Simulation summary

Si(001) 2x1 (rest of the surface covered with H), reaction F* + H* → HF(g) (recombinative desorption) at the two atoms of one dimer (Si-F and Si-H), 2.36 nm² cell by HSE06-D3(BJ)//r²SCAN+rVV10 with a CCSD(T) cluster correction (remark: r2SCAN+rVV10 missed its lab check on barriers; the saddle may be that of another motion) -> energy barrier 2.96 eV, reverse barrier from the adsorbed products 0.01 eV, overall activation energy (maximum energy increase from any state to any later state, including desorption) 3.14 eV
α-cristobalite SiO2(101) with a single-silanol density of 4.9 × 10^14 cm⁻², etch step (*O)3Si(OH) + SF4(g) → (*O)3SiF + SF3(OH)(g) (SF4 replacing OH), 1.63 nm² cell by ωB97M-V//r²SCAN+rVV10 with a CCSD(T) cluster correction (remark: r2SCAN+rVV10 missed its lab check on barriers) -> activation barrier relative to the adsorbed state 1.14 eV, transition state energy with respect to the separated reactants 0.69 eV, reverse barrier from the adsorbed products 1.21 eV, overall energy barrier, desorption included (largest energy rise from any state to any later state) 1.14 eV